HSE06 on r2SCAN geometries run on amorphous InGaZnO4 with a low mass density of 5.24 g cm⁻³, In atom (bonded to 5 O; 3.59 Å from the defect) at interstitial H (charge -1; as a hydroxyl; nearest metals Zn at 2.3 Å, Zn at 2.6 Å, In at 2.9 Å, In at 3.0 Å and In at 3.3 Å) (remark: such values missed their lab check, which had only other elements; a learned potential made the glass; metals trap two of the electrons, and in HSE06 such forms are almost never as stable as charge +1) finished: quadrupole coupling constant C_Q of ¹¹⁵In = -290 MHz